First-principles data

Q: What does DFT-PBEsol give for V2Ni3 [Cmcm]?
A: The bulk modulus is 218 GPa.

Task: estimate the DFT-r2SCAN result for ordered Zr0.5Ti0.5NiSi [P-4m2] (on the lattice of ZrTiPt2Si2).
Answer: bulk modulus 73 GPa

Task: estimate the DFT-PBEsol result for In2Ge2O7 [C2/m] (at 9 GPa).
Answer: bulk modulus 158 GPa

Task: estimate the DFT-PBEsol result for Ir7Co [Fm-3m].
Answer: bulk modulus 352 GPa

Q: What does SevenNet-0 (machine-learned potential) give for Ba6Pd5O15 [R32]?
A: The bulk modulus is 84 GPa.

Q: What does DFT-r2SCAN give for CsZnP [P-6m2]?
A: The bulk modulus is 38 GPa.

Task: estimate the SevenNet-l3i5 (machine-learned potential) result for LaIrSbO6 [P312].
Answer: bulk modulus 140 GPa

Q: What does PET-OMat-S (machine-learned potential) give for Nb5Bi [Cmmm]?
A: The bulk modulus is 154 GPa.

Q: What does DFT-PBEsol give for NbMn4Co [F-43m]?
A: The bulk modulus is 261 GPa.

Task: estimate the DFT-PBEsol result for Ag4Al [R-3m].
Answer: bulk modulus 115 GPa

Q: What does MACE-MPA-0 (machine-learned potential) give for ScAgIn2 [Pm-3m]?
A: The bulk modulus is 55 GPa.

Q: What does DFT-PBEsol give for CrW3C2N2 [P3m1]?
A: The bulk modulus is 391 GPa.

Task: estimate the DFT-HSE06 result for VTaMoIr [F-43m].
Answer: bulk modulus 278 GPa

Q: What does AM05 give for Rb3TcH6 [Fm-3m]?
A: The bulk modulus is 22 GPa.

Task: estimate the MACE-MPA-0 (machine-learned potential) result for Y3PS2 [C2/m] (C2/m order).
Answer: bulk modulus 84 GPa

Task: estimate the DFT-PBEsol result for Co6Ga5Al [Cmmm].
Answer: bulk modulus 200 GPa

Q: What does DFT (LDA) give for Y4P3Bi [Pm-3m]?
A: The bulk modulus is 87 GPa.

Task: estimate the SevenNet-0 (machine-learned potential) result for TiRh2Ga [Fm-3m] (remark: doubtful: the cell is unstable against strain in DFT).
Answer: bulk modulus 194 GPa

Q: What does PET-OMat-S+D3(BJ) (machine-learned potential) give for Hf2SnS2Se4 [P3m1]?
A: The bulk modulus is 40 GPa.

Q: What does PET-OMAD-S (machine-learned potential) give for Ta2NbSiC4 [P3m1]?
A: The bulk modulus is 210 GPa.

Task: estimate the DFT-PBEsol result for VAs2 [I4/mmm].
Answer: bulk modulus 137 GPa

Q: What does PET-OMat-S (machine-learned potential) give for VCuIn2 [P4/mmm]?
A: The bulk modulus is 95 GPa.

Task: estimate the DFT-PBEsol result for IrAgNi2Al4 [R-3m].
Answer: bulk modulus 169 GPa

Q: What does DFT-PBEsol give for BaZnInGa2 [Imm2]?
A: The bulk modulus is 51 GPa.